Computed values

1. F_i near the a-Al2O3/a-InGaZnO4 interface, 6.3 Å into the amorphous InGaZnO4 from interface 2, bonded to 2 In at charge +1, bonded to 2 In + 1 Zn at charge -1: TASK (remark: one site in one model; one charge is only metastable; includes a wider rearrangement of the stack; the defect moves or rebonds away from this site; not converged with the cell's size; its depth differs with its charge; the same calculation in HSE06 missed its lab check) (0/-1) charge transition level above the VBM of amorphous InGaZnO4 -0.28 eV
2. N on O's site near the interface of amorphous SiO2 on amorphous InGaZnO4, 6.5 Å into the amorphous InGaZnO4 from interface 1: TASK (remark: one site in one model; a metastable level in HSE06; the glass itself may hold the carrier; includes a wider rearrangement of the stack; an unsure charge correction; the same calculation in HSE06 missed its lab check) (+4/+3) charge transition level above the VBM of amorphous InGaZnO4 2.19 eV, (+3/+2) charge transition level above the VBM of amorphous InGaZnO4 0.85 eV
3. substitutional tin (Sn_Ga) near the interface in an amorphous HfO2-on-InGaZnO4 stack, both layers amorphous, 1.2 Å into the amorphous InGaZnO4 from interface 1: HSE (remark: one site in one model; a metastable level; the glass itself may hold the carrier; includes a wider rearrangement of the stack; this method missed its lab check) (0/-1) charge transition level above the VBM of amorphous InGaZnO4 2.34 eV